{"compound": "Ru3 Sb2 Zr2", "space_group": "R3m, no. 160", "system": "no spin", "method": "r2SCAN+rVV10", "computed energy gap [eV]": 0.8}
{"compound": "Bi3 Ho4 Ni1", "space_group": "Pmm2, no. 25", "system": "no spin", "method": "r2SCAN meta-GGA", "remark": "4f levels left out", "computed energy gap [eV]": 0.0}
{"compound": "F1 Ho1 O1", "space_group": "F4̄3m, no. 216", "method": "HSE06 hybrid DFT", "remark": "4f levels left out", "computed energy gap [eV]": 7.7}
{"compound": "F1 O1 Pb1", "space_group": "P2/c, no. 13", "method": "DD-r2SCANH with spin-orbit coupling", "computed energy gap [eV]": 2.8}
{"compound": "H2 Na1 O4 V1", "space_group": "Pbcn, no. 60", "method": "DD-r2SCANH", "computed energy gap [eV]": 7.3}
{"compound": "Pa2NiGa4Te2", "space_group": "I4/mmm", "method": "r2SCAN meta-GGA", "computed energy gap [eV]": 0.0}
{"compound": "F8 Mg1 Pb1 Zr1", "space_group": "C2/c, no. 15", "method": "HSE06 hybrid DFT", "computed energy gap [eV]": 7.1}
{"compound": "Ca3 Cl3 P1", "space_group": "Pm3̄m, no. 221", "method": "HSE06 hybrid DFT", "computed energy gap [eV]": 2.8}
{"compound": "Ir2 Se4 Zn1", "space_group": "P3̄m1, no. 164", "method": "HSE06 hybrid DFT", "computed energy gap [eV]": 0.5}
{"compound": "Li4MoO5", "space_group": "P-1", "method": "DD-r2SCANH with spin-orbit coupling", "computed energy gap [eV]": 5.2}
{"compound": "Cu2 Ge1 O4 Zn1", "space_group": "P2/c, no. 13", "method": "DD-r2SCANH with spin-orbit coupling", "computed energy gap [eV]": 2.7}
{"compound": "Cs3 Sb1 Te4", "space_group": "P1, no. 1", "method": "HSE06 hybrid DFT", "computed energy gap [eV]": 1.8}